Calculated properties

We ran AM05 on CrFeNi₂ in #47 and found that its density of states within about 0.4 eV of the Fermi energy is 1.128 states/eV per atom and its max. atomic spin moment m_s is 2.448 μ_B.
When V₅P₄Br₄ in #8 is calculated with DFT-PBE, the density of states within about 0.4 eV of the Fermi energy is 0.586 states/eV per atom.
When SrAlSn in #194 (lattice parameters set to SrGaSn values) is calculated with LAK, the density of states within about 0.4 eV of the Fermi energy is 0.228 states/eV per atom.
We ran DFT-PBE on TaW₃C₂ in #194 (pressurized to 12 GPa) and found that its density of states within about 0.4 eV of the Fermi energy is 0.646 states/eV per atom.